DFT results

compound; symmetry; system; theory; remark; result
rhombohedral Mo₃Ti₂; R3̄m; (112̄0) slab, 8.8 Å thick film; BEEF-vdW; -; density of states within about 0.2 eV of the Fermi level 1.008 states/eV per atom
Ca4Au5Si3; Cm; Ge substituting for Si (site 3 of 3), 1 in 9; HSE06; -; substitution energy -0.2 eV
orthorhombic Ga₂Te₅; Cmc2₁; -; rVV10; -; volume 33 Å³ per atom
orthorhombic TiZr₂SiO₈; Cmm2; Sb-for-Ti substitution, on 1 of 4 sublattice sites; HSE06; -; "theoretical widest gap near the Fermi level 1.939 eV; theoretical gap between filled and empty levels 1.939 eV; net spin moment of the cell 1 μB; largest spin moment on one atom 0.679 μB"
cubic Sn₃La₄; I4̄3d; Ca-for-La substitution, x_Ca = 12.5%; HSE06; -; density of states within about 0.4 eV of the Fermi level 0.531 states/eV per atom
rhombohedral ordered CrTa₀.₅Nb₀.₅C₂; R3̄m; W-for-Nb substitution, on 1 of 4 sublattice sites; PBEsol+DMFT; -; "largest lasting moment of a d shell in the paramagnet 1.239 μB; largest instantaneous moment of a d shell 2.204 μB"
Hf₄C₃N; -; (110)-oriented film, roughly 11 Å in thickness, a {100} face of the cubic parent, outermost carbon substituted with silicon; HSEsol; -; theoretical band gap 0.0 eV
Sc4ZnN3; P63/mmc; C substituting for N (site 2 of 2), 16.7% C; LDA; -; density of states within about 0.4 eV of the Fermi level 0.441 states/eV per atom
TaRhP; Pnma; (001) surface, 14.3 Å film; HISS; -; work function 4.4 eV
orthorhombic InZnNO; Pmc2₁; (0 1 0) slab, 5.8 Å thick film; PBEsol; doubtful: the cells may differ in a second way, such as a distortion that only some of them made, so their differences needn't come from the stated change; ionization energy 5.4 eV
ZrTi2Sn2Se10; -; neutral Se vacancy (next to 1 Sn and 2 Ti) in a sheet, 30-atom cell; LDA; doubtful: the moment doesn't fit the electron count, so bands are partly filled on this k-mesh; "net spin moment of the cell 1.334 μB; largest spin moment on one atom 0.299 μB"
trigonal B₆PAs₃Sb₂; P3m1; neutral interstitial O atom, supercell size: 48 atoms; r2SCAN+D4; -; theoretical gap between filled and empty levels 0.170 eV